Calculations on Pb2PoS (P63/mmc) with r2SCAN+rVV10 yield a volumetric mass density of 8.69 g/cm^3, an energy above the convex hull of competing phases of 92 meV per atom and an atomization energy per atom of 3.34 eV/atom.